Calculated properties

With MGGAC, we obtain for Al substituting for Sn (site 2 of 4) in a sheet of HfSn4SSe9 (12.5% Al) (remark: doubtful) an electron work function of 6.8 eV. With r2SCAN meta-GGA, we obtain for a (100)-oriented film of scandium nickel silicide Sc$_{2}$Ni$_{6}$Si (approximately 8 Å thick, indexed in the unit cell of the ordered structure) an electron work function of 4.0 eV. Calculations on a (110)-oriented surface of Y$_{3}$ScIr$_{4}$ intermetallic [P4/mmm, tetragonal] (film 11.6 angstroms in thickness) with r2SCAN meta-GGA yield an electron work function of 3.7 eV. Calculations on a (100)-oriented surface of Ca$_{2}$CuFeO$_{3}$S [P4/nmm, tetragonal] (film 7.5 angstroms in thickness) with GGA-PBEsol yield an electron work function of 3.9 eV. With r2SCAN meta-GGA, we obtain for a (001)-oriented film of Nb$_{2}$W intermetallic (thickness ≈ 10 Å, Si substituted for the outermost Nb) an electron work function of 4.7 eV. With HISS, we obtain for a (100)-oriented surface of NiAu$_{2}$In intermetallic [I4/mmm, tetragonal] (film 8.1 angstroms in thickness) an electron work function of 4.7 eV. With GGA-PBEsol, we obtain for the (110) surface of La5Zn4Al [P4/mmm] (10.4 Å film) an electron work function of 2.9 eV. With r2SCAN meta-GGA, we obtain for a (110)-oriented surface of Zr$_{2}$MnRh intermetallic [P4/mmm, tetragonal] (film 4.5 angstroms in thickness) (remark: doubtful: a missing or small moment may come from starting with too little spin, or none) an electron work function of 3.5 eV. With r2SCAN+SOC, we obtain for a (10$\bar{1}$0)-oriented surface of MgLaCu$_{2}$ intermetallic [P6$_{3}$/mmc, hexagonal] (film 7.9 angstroms in thickness) an electron work function of 3.0 eV. Calculations on a (100)-oriented surface of Au$_{3}$Sn$_{2}$Bi intermetallic [P2$_{1}$/m, monoclinic] (film 14.4 angstroms in thickness) with r2SCAN meta-GGA yield an electron work function of 4.3 eV. With r2SCAN meta-GGA, we obtain for a (001) film of Nb2Ru (about 10 Å thick, with V for the outermost Nb) an electron work function of 3.9 eV. With GGA-PBEsol, we obtain for a (110)-oriented surface of strontium calcium indium nitride SrCaInN [Cmcm, orthorhombic] (film 10.6 angstroms in thickness) an electron work function of 2.6 eV.